Computed values

r²SCAN run on YbPt₂ (Fd3̄m, #227), neutral vacancy on the platinum sublattice, supercell of 24 atoms (remark: doubtful) finished: DOS within ~0.4 eV of E_F = 4.694 states/eV per atom
TASK run on Hf₂Pd₉Sn (P4/mmm, #123), substitutional tantalum on the hafnium site, sublattice concentration 1/4 finished: DOS within ~0.4 eV of E_F = 0.274 states/eV per atom
HSE06 run on Co₂VGe₂ (I4/mmm, #139) (remark: doubtful: the cells may be in different spin or electronic states, so their differences needn't come from the stated change) finished: DOS within ~0.4 eV of E_F = 0.232 states/eV per atom, spin polarization near the Fermi level = -39.03 %, maximum spin magnetic moment on a single atom = 2.469 Bohr magnetons
WC run on D019 Fe3Ge (P63/mmc), Ni substituting for Fe, 5.56% Ni finished: DOS within ~0.4 eV of E_F = 0.765 states/eV per atom, spin polarization near the Fermi level = -28.79 %, net spin magnetic moment per cell = 38.44 Bohr magnetons, maximum spin magnetic moment on a single atom = 2.342 Bohr magnetons
SCAN run on Hf3N (P6322) finished: DOS within ~0.4 eV of E_F = 0.488 states/eV per atom
WC run on HfLi2Au2Hg (Cm) finished: DOS within ~0.4 eV of E_F = 0.381 states/eV per atom
r2SCAN+D3(BJ) run on ordered TaSe₀.₇₅S₁.₂₅ (Cm, #8) finished: DOS within ~0.4 eV of E_F = 0.473 states/eV per atom
WC run on Sc₃Cu₄Sn₂ (P31m, #157), substitutional zinc on the copper site (9-fold site), sublattice concentration 1/12 finished: DOS within ~0.4 eV of E_F = 0.561 states/eV per atom
OFR2 run on PuRu₂Si₂ (I4/mmm, #139), substitutional indium on the silicon site, sublattice concentration 1/10 finished: DOS within ~0.4 eV of E_F = 1.419 states/eV per atom, spin polarization near the Fermi level = 61.65 %, net spin magnetic moment per cell = 25.52 Bohr magnetons, maximum spin magnetic moment on a single atom = 4.981 Bohr magnetons
rev-vdW-DF2 run on TiVW₄N₆ (Pm, #6), neutral carbon interstitial, supercell of 24 atoms finished: DOS within ~0.4 eV of E_F = 0.380 states/eV per atom
r²SCAN run on ScHfZr₆ (P6̄m2, #187) finished: DOS within ~0.4 eV of E_F = 0.853 states/eV per atom
HSE06+D3(BJ) run on Ta2WVS8 (P-6m2), Bi substituting for S (site 4 of 4), 1 in 24 finished: DOS within ~0.4 eV of E_F = 0.251 states/eV per atom, spin polarization near the Fermi level = -2.06 %, maximum spin magnetic moment on a single atom = 1.081 Bohr magnetons
HSEsol run on Hf₇C₂N₅ (I4/mmm, #139), substitutional titanium on the hafnium site (site 3 of 4), with 7.14% titanium (remark: doubtful) finished: DOS within ~0.4 eV of E_F = 0.210 states/eV per atom
WC run on Zr₆ZnBiSb (P6̄, #174) finished: DOS within ~0.4 eV of E_F = 0.764 states/eV per atom
SCAN run on ZrNi₄In (F4̄3m, #216) finished: DOS within ~0.4 eV of E_F = 0.784 states/eV per atom
r²SCAN run on MnPdP (P4/nmm, #129), neutral vacancy on the palladium sublattice, supercell of 24 atoms finished: DOS within ~0.4 eV of E_F = 0.402 states/eV per atom, spin polarization near the Fermi level = -29.19 %, net spin magnetic moment per cell = 16.51 Bohr magnetons, maximum spin magnetic moment on a single atom = 2.337 Bohr magnetons